When F⁻-induced rupture of the Si–Si bond in the model silicon cluster SiF$_{3}$-SiH$_{3}$ in water with NH$_{4}$⁺ present (3 further explicit waters, etchant at 1 mol/L, its parts already together, associative path) is calculated with r2SCAN-D4/SMD//B3LYP-D4 (remark: this method missed its lab check), the largest free energy barrier at 25 °C measured from the reactants or any preceding minimum is 76.9 kJ mol⁻¹ and the log10 of the per-bond transition state theory rate in s⁻¹ at 25 °C with 1 M preformed etchant complex is -0.7.
We ran ωB97M-V/SMD//B3LYP-D4 on the aqueous cleavage of the B-O bond of B(OH)F-OSi(OH)3 (a cluster model of borosilicate glass) by OH⁻ with N(CH3)4⁺ (3 further explicit waters, etchant at 1 mol/L, its parts already together, associative path) (remark: this method missed its lab check) and found that its largest free energy barrier at 25 °C measured from the reactants or any preceding minimum is 56.6 kJ mol⁻¹ and its log10 of the per-bond transition state theory rate in s⁻¹ at 25 °C with 1 M preformed etchant complex is 2.9.
When H$_{3}$PO$_{4}$ attack on a SiF$_{3}$-NHCH$_{3}$ cluster representing SiCN with Si–N bond rupture in aqueous medium (3 further explicit waters, etchant at 1 mol/L, associative path) is calculated with PBE0-D3(BJ)/SMD//B3LYP-D4 (remark: this method missed its lab check; ωB97M-V's Si-N barriers are far below those from measured etch rates), the largest free energy barrier at 25 °C measured from the reactants or any preceding minimum is 62.9 kJ mol⁻¹ and the base-10 logarithm of the per-bond Eyring rate in s⁻¹ at 25 °C and an etchant concentration of 1 mol L⁻¹ is 1.8.
When the Si-O bond cleavage of Si(OH)F$_{2}$-OH by aqueous HF together with HCl (3 further explicit waters, etchant at 1 mol/L, its parts already together, associative path) is calculated with ωB97M-V/C-PCM//B3LYP-D4 (remark: this method missed its lab check), the largest free energy barrier at 25 °C measured from the reactants or any preceding minimum is 46.0 kJ mol⁻¹ and the log10 of the per-bond transition state theory rate in s⁻¹ at 25 °C with 1 M preformed etchant complex is 4.7.
When the Ti–O bond-breaking reaction of the TiO$_{2}$ model cluster Ti(OH)$_{3}$-OTi(OH)$_{3}$ with AcOH in water (3 further explicit waters, etchant at 1 mol/L, a path on which the metal first binds the new group) is calculated with PBE0-D3(BJ)/SMD//B3LYP-D4 (remark: this method missed its lab check; rough, as its top isn't a saddle; B3LYP-D4 and ωB97M-V disagree, so the saddle may be misplaced; the metal has fewer neighbors than in many solids, so may react far more easily than its film; the metal may hold too few waters; ωB97M-V's barriers on metals are below measured ones; forms with a further bridge, which can be much lower, were left out), the Gibbs free energy barrier at 25 °C (largest rise from the reactants or any preceding minimum, including off-path minima) is 47.2 kJ mol⁻¹ and the base-10 logarithm of the per-bond Eyring rate in s⁻¹ at 25 °C and an etchant concentration of 1 mol L⁻¹ is 4.5.
We ran r2SCAN-D4/SMD//B3LYP-D4 on the aqueous oxidation of the Ge-Si bond of Ge(OH)2-Si on an edge of a ten-atom cage cut from silicon and capped with H, as on a (100) face, with Si elsewhere (a cluster model of SiGe) by peracetic acid (3 further explicit waters, etchant at 1 mol/L, an alternative to the lowest path found, multistep oxidation) (remark: this method missed its lab check; ωB97M-V's barriers for Ge and SiGe are far above those from measured etch rates) and found that its largest free energy barrier at 25 °C measured from the reactants or any preceding minimum is 53.7 kJ mol⁻¹.
When the aqueous cleavage of the Ge-Si bond of Ge(OH)2-Si on an edge of a ten-atom cage cut from silicon and capped with H, as on a (100) face, with Si elsewhere (a cluster model of SiGe) by HF (3 further explicit waters, etchant at 1 mol/L, a second alternative to the lowest path found, direct path with no adduct) is calculated with r2SCAN-D4/SMD//B3LYP-D4 (remark: this method missed its lab check; ωB97M-V's barriers for Ge and SiGe are far above those from measured etch rates), the largest free energy barrier at 25 °C measured from the reactants or any preceding minimum is 126.7 kJ mol⁻¹.
When the HO$_{2}$⁻-mediated cleavage of the Si-N bond of the silicon nitride cluster model Si(NH$_{2}$)$_{2}$(OH)-NH$_{2}$ in water, the O-O bond of HO$_{2}$⁻ staying intact (3 further explicit waters, etchant at 1 mol/L, an alternative to the lowest path found, associative path) is calculated with DLPNO-CCSD(T)/CBS//B3LYP-D4 plus ωB97M-V/SMD solvation (remark: this method missed its lab check; ωB97M-V's Si-N barriers are far below those from measured etch rates), the largest free energy barrier at 25 °C measured from the reactants or any preceding minimum is 40.6 kJ mol⁻¹.
We ran ωB97M-V/C-PCM//B3LYP-D4 on the aqueous cleavage of the Si-H bond of Si(SiH3)(SnH3)(OH)-H (a cluster model of SiGeSn) by HF2⁻ (3 further explicit waters, etchant at 1 mol/L, associative path) (remark: this method missed its lab check) and found that its largest free energy barrier at 25 °C measured from the reactants or any preceding minimum is 58.7 kJ mol⁻¹ and its base-10 logarithm of the per-bond Eyring rate in s⁻¹ at 25 °C and an etchant concentration of 1 mol L⁻¹ is 2.5.
We ran LC-ωPBE-D3(BJ)/SMD//B3LYP-D4 on H$_{3}$PO$_{4}$ attack on a ZrF$_{3}$-OZr(OH)$_{3}$ cluster representing ZrO$_{2}$ with Zr–O bond rupture in aqueous medium (3 further explicit waters, etchant at 1 mol/L, a path on which the metal first binds the new group) (remark: this method missed its lab check; the metal has fewer neighbors than in many solids, so may react far more easily than its film; the metal may hold too few waters; ωB97M-V's barriers on metals are below measured ones; forms with a further bridge, which can be much lower, were left out) and found that its largest free energy barrier at 25 °C measured from the reactants or any preceding minimum is 47.6 kJ mol⁻¹ and its base-10 logarithm of the per-bond Eyring rate in s⁻¹ at 25 °C and an etchant concentration of 1 mol L⁻¹ is 4.5.
When the aqueous cleavage of the Hf-O bond of Hf(OH)F2-OHf(OH)3 (a cluster model of HfO2) by H3PO4 (3 further explicit waters, etchant at 1 mol/L, a path on which the metal first binds the new group) is calculated with r2SCAN-D4/SMD//B3LYP-D4 (remark: this method missed its lab check; the metal has fewer neighbors than in many solids, so may react far more easily than its film; the metal may hold too few waters; ωB97M-V's barriers on metals are below measured ones; forms with a further bridge, which can be much lower, were left out), the Gibbs free energy barrier at 25 °C (largest rise from the reactants or any preceding minimum, including off-path minima) is 47.5 kJ mol⁻¹ and the base-10 logarithm of the per-bond Eyring rate in s⁻¹ at 25 °C and an etchant concentration of 1 mol L⁻¹ is 4.5.
When the Ge-Ge bond scission of the Ge model cluster Ge(OH)$_{3}$-GeH$_{3}$ by HF in the presence of H$_{3}$O⁺ in water (3 further explicit waters, etchant at 1 mol/L, its parts already together, associative path) is calculated with r2SCAN-D4/SMD//B3LYP-D4 (remark: this method missed its lab check; ωB97M-V's barriers for Ge and SiGe are far above those from measured etch rates), the largest free energy barrier at 25 °C measured from the reactants or any preceding minimum is 170.8 kJ mol⁻¹ and the log10 of the per-bond transition state theory rate in s⁻¹ at 25 °C with 1 M preformed etchant complex is -17.1.
When the scission of the Si-N bond of Si(NHSiH$_{3}$)$_{2}$(NH$_{2}$)-NH$_{2}$ (a Si3N4 model cluster) by H$_{2}$F$_{3}$⁻ in aqueous solution (3 further explicit waters, etchant at 1 mol/L, a second alternative to the lowest path found, associative path) is calculated with ωB97M-V/SMD//B3LYP-D4 (remark: this method missed its lab check; ωB97M-V's Si-N barriers are far below those from measured etch rates), the largest free energy barrier at 25 °C measured from the reactants or any preceding minimum is 33.4 kJ mol⁻¹.
When the aqueous-phase oxidation of the germanium–silicon bond in GeH(SiH$_{3}$)$_{2}$-SiH$_{3}$ (a model cluster for SiGe) using H$_{2}$O$_{2}$ as the oxidant along with HF (3 further explicit waters, etchant at 1 mol/L, its parts already together, an alternative to the lowest path found, one-step oxidation) is calculated with ωB97M-V/C-PCM//B3LYP-D4 (remark: this method missed its lab check; ωB97M-V's barriers for Ge and SiGe are far above those from measured etch rates), the largest free energy barrier at 25 °C measured from the reactants or any preceding minimum is 142.9 kJ mol⁻¹.
When the Mo–O bond-breaking reaction of the MoO$_{3}$ model cluster MoO$_{2}$(OH)-OMoO$_{2}$OH with AcOH in water (3 further explicit waters, etchant at 1 mol/L, an alternative to the lowest path found, a path on which the metal first binds the new group) is calculated with PBE0-D3(BJ)/SMD//B3LYP-D4 (remark: this method missed its lab check; the metal has fewer neighbors than in many solids, so may react far more easily than its film; the metal may hold too few waters; ωB97M-V's barriers on metals are below measured ones; forms with a further bridge, which can be much lower, were left out), the largest free energy barrier at 25 °C measured from the reactants or any preceding minimum is 43.5 kJ mol⁻¹.
We ran PBE0-D3(BJ)/SMD//B3LYP-D4 on the aqueous cleavage of the Ge-H bond of GeH$_{3}$-H by HF$_{2}$⁻ with NH$_{4}$⁺ (3 further explicit waters, etchant at 1 mol/L, its parts already together, direct path with no adduct) (remark: this method missed its lab check; ωB97M-V's barriers for Ge and SiGe are far above those from measured etch rates) and found that its largest free energy barrier at 25 °C measured from the reactants or any preceding minimum is 121.5 kJ mol⁻¹ and its log10 of the per-bond transition state theory rate in s⁻¹ at 25 °C with 1 M preformed etchant complex is -8.5.